First-principles data

hydroxylated α-Al2O3(0001), with 5.1 terminal OH and 5.1 bridging OH per nm², C atom (in C4H13N2Si; bonded to 3 H and N; one of 4 alike) of the adsorbed product of the step O-H* + SiH(NMe2)3 → O-SiH(NMe2)2* + HNMe2, coverage 0.73 per nm² | r2SCAN on r2SCAN+rVV10 geometries (remark: the product may have lower forms) | net Bader charge of the carbon atom in the ground state: 0.24 e | Bader charge of C with the core hole (hole charge included): -0.82 e | core-hole-induced increase in the adsorbate's Bader electron count (overestimates CT): 0.13 | spread of initial-state C 1s binding-energy shifts over like sites (maximum minus minimum): 0.23 eV
Si (space group Fd-3m), Nb dopant on the Si lattice site at the Shockley partial with 90° between its line and Burgers vector, Burgers vector 1/6⟨112⟩, line along ⟨110⟩, glide plane (111), core structure: glide set, with the single-period reconstruction, one defect per 15.4 Å of line | DFT-r2SCAN | shortest interatomic distance from Nb in the bulk crystal (charge state 0): 2.51 angstrom | Lowdin charge of Nb, bulk defect in charge state 0: 0.60 e | m_Hirshfeld(Nb) in the bulk, q = 0: 0.73 Bohr magnetons | ΔV_rel (bulk, q = 0): 10.0 Å^3
gas-phase ligand exchange Cu(iPr-amd) + SiH(CH3)3 → CuH + Si(CH3)3(N(C(CH3)(NCH(CH3)2))(CH(CH3)2)), iPr-amd: N,N'-diisopropylacetamidinate | transition-state theory with Eckart tunneling on ωB97M-V//ωB97X-D3(BJ) (remark: not checked against measurements) | log10 of the fraction of collisions leading to reaction at 100 °C (high-pressure limit): -8.5 | log10 of the fraction of collisions leading to reaction at 200 °C (high-pressure limit): -8.2 | log10 of the fraction of collisions leading to reaction at 300 °C (high-pressure limit): -7.9 | log10 of the fraction of collisions leading to reaction at 400 °C (high-pressure limit): -7.7
H2O2* → 2 OH* on CO-precovered Ir(111) (7.8 CO/nm²), 1.03 nm² of surface per periodic cell | RPBE//rev-vdW-DF2 (remark: the layer rearranges into a higher form than its reference, and a lower one may exist; any barrier to entering the layer is left out) | energy of the activated complex relative to the reactant in the gas phase: 0.70 eV